neptunium iron phosphide NpFe$_4$P$_{12}$ in Im$\bar{3}$ by r²SCAN → effective DOS N$_v$ (T = 300 K) 4.2e+18 cm⁻³, energy separation to the next valence band of the same spin 0.26 eV, magnitude of the VBM offset between spin channels 0.07 eV